Calculated properties

Compound & Symmetry & Method & Magnetisation μ0M in r2SCAN [T] \\
\hline
RbCrI2F2 & P4/mmm & DFT (r2SCAN) & 0.00 \\
F$_{6}$K$_{2}$MnZn & #123 & DFT (r2SCAN) & 0.00 \\
Br$_{6}$Rb$_{2}$Tc & #225 & DFT (r2SCAN) & 0.00 \\
Br$_{5}$FeRb$_{2}$ & #123 & DFT (r2SCAN) & 0.00 \\
Heusler Ir2MnAl & Fm-3m & DFT (r2SCAN) & 0.00 \\
FeO$_{3}$Rh & #148 & DFT (r2SCAN) & 0.00 \\
tau-manganese aluminum & #123 & DFT (r2SCAN) & 0.00 \\
FeOsCl8 & Immm & DFT (r2SCAN) & 0.00 \\
Bi$_{2}$I$_{2}$MnTe$_{3}$ & #166 & DFT (r2SCAN) & 0.21 \\
FeMoF6 & P4/m & DFT (r2SCAN) & 0.00 \\
Fe$_{2}$O$_{5}$Pb$_{2}$ & #139 & DFT (r2SCAN) & 0.00 \\
GeLuMn & #129 & DFT (r2SCAN) & 0.00 \\
Br$_{4}$I$_{2}$MnTc & #5 & DFT (r2SCAN) & 0.00 \\
ordered MnTe$_{0.5}$Se$_{0.5}$ & #166 & DFT (r2SCAN) & 0.00 \\
BaBi$_{2}$MgMn & #119 & DFT (r2SCAN) & 0.00 \\
CoFeP & #62 & DFT (r2SCAN) & 0.77 \\